Computed values

DFT (r2SCAN) gives cubic ErPdSb (F-43m) (at 300 K) a third-order force as a percentage of the second-order force for classical thermal displacements of 16, a percentage contribution of four-phonon processes to the scattering of heat-carrying phonons of 7 and an off-diagonal contribution to lattice thermal conductivity in percent of 1.
r²SCAN+U predicts that MgCoFe4O8 (R3m) (at 300 K) has a third-order force as a percentage of the second-order force for classical thermal displacements of 16, a percentage contribution of four-phonon processes to the scattering of heat-carrying phonons of 4 and an off-diagonal contribution to lattice thermal conductivity in percent of 3.
r²SCAN+U gives tetragonal CuCrSbO<sub>6</sub> (P4<sub>2</sub>nm) (at 600 K) a third-order force as a percentage of the second-order force for classical thermal displacements of 20, a percentage contribution of four-phonon processes to the scattering of heat-carrying phonons of 6 and an off-diagonal contribution to lattice thermal conductivity in percent of 10.
DFT (r2SCAN) gives trigonal ZnS (P3m1) (at 300 K) a third-order force as a percentage of the second-order force for classical thermal displacements of 21, a percentage contribution of four-phonon processes to the scattering of heat-carrying phonons of 17 and an off-diagonal contribution to lattice thermal conductivity in percent of 2.
r²SCAN+U gives monoclinic Cr<sub>2</sub>(PO<sub>4</sub>)(P<sub>2</sub>O<sub>7</sub>) (C2/c) (at 300 K) a third-order force as a percentage of the second-order force for classical thermal displacements of 14, a percentage contribution of four-phonon processes to the scattering of heat-carrying phonons of 21 and an off-diagonal contribution to lattice thermal conductivity in percent of 8.
DFT (r2SCAN) gives Tb3CuSiS7 (P63) (at 600 K) a third-order force as a percentage of the second-order force for classical thermal displacements of 23, a percentage contribution of four-phonon processes to the scattering of heat-carrying phonons of 12 and an off-diagonal contribution to lattice thermal conductivity in percent of 21.
DFT (r2SCAN) gives monoclinic Na<sub>3</sub>RuO<sub>4</sub> (C2/m) (at 600 K) a third-order force as a percentage of the second-order force for classical thermal displacements of 26, a percentage contribution of four-phonon processes to the scattering of heat-carrying phonons of 26 and an off-diagonal contribution to lattice thermal conductivity in percent of 49.
DFT (r2SCAN) gives Sr2Sn3O8 (P63mc) (at 300 K) a third-order force as a percentage of the second-order force for classical thermal displacements of 16, a percentage contribution of four-phonon processes to the scattering of heat-carrying phonons of 3 and an off-diagonal contribution to lattice thermal conductivity in percent of 7.
DFT (r2SCAN) predicts that alpha-TiAu (at 300 K) has a third-order force as a percentage of the second-order force for classical thermal displacements of 15, a percentage contribution of four-phonon processes to the scattering of heat-carrying phonons of 15 and an off-diagonal contribution to lattice thermal conductivity in percent of 0.00.
DFT (r2SCAN) predicts that Gd2OS2 (P21/c) (at 300 K) has a third-order force as a percentage of the second-order force for classical thermal displacements of 15, a percentage contribution of four-phonon processes to the scattering of heat-carrying phonons of 4 and an off-diagonal contribution to lattice thermal conductivity in percent of 6.
DFT (r2SCAN) predicts that cubic Yb<sub>2</sub>Sn<sub>2</sub>O<sub>7</sub> (Fd-3m) (at 600 K) has a third-order force as a percentage of the second-order force for classical thermal displacements of 20, a percentage contribution of four-phonon processes to the scattering of heat-carrying phonons of 12 and an off-diagonal contribution to lattice thermal conductivity in percent of 26.
DFT (r2SCAN) gives Sr2CuO2Cl (R-3m) (at 300 K) a third-order force as a percentage of the second-order force for classical thermal displacements of 21, a percentage contribution of four-phonon processes to the scattering of heat-carrying phonons of 13 and an off-diagonal contribution to lattice thermal conductivity in percent of 3.
DFT (r2SCAN) gives monoclinic Gd<sub>4</sub>B<sub>4</sub>O<sub>11</sub>F<sub>2</sub> (C2/c) (at 300 K) a third-order force as a percentage of the second-order force for classical thermal displacements of 12, a percentage contribution of four-phonon processes to the scattering of heat-carrying phonons of 10 and an off-diagonal contribution to lattice thermal conductivity in percent of 28.
r²SCAN+rVV10 gives orthorhombic BaTm<sub>2</sub>S<sub>4</sub> (Pnma) (at 300 K) a third-order force as a percentage of the second-order force for classical thermal displacements of 18, a percentage contribution of four-phonon processes to the scattering of heat-carrying phonons of 4 and an off-diagonal contribution to lattice thermal conductivity in percent of 4.
DFT (r2SCAN) predicts that V3S (I-42m) (at 300 K) has a third-order force as a percentage of the second-order force for classical thermal displacements of 15, a percentage contribution of four-phonon processes to the scattering of heat-carrying phonons of 3 and an off-diagonal contribution to lattice thermal conductivity in percent of 3.
r²SCAN+U predicts that triclinic MgFeSn<sub>2</sub>O<sub>6</sub> (P1) (at 600 K) has a third-order force as a percentage of the second-order force for classical thermal displacements of 21, a percentage contribution of four-phonon processes to the scattering of heat-carrying phonons of 8 and an off-diagonal contribution to lattice thermal conductivity in percent of 11.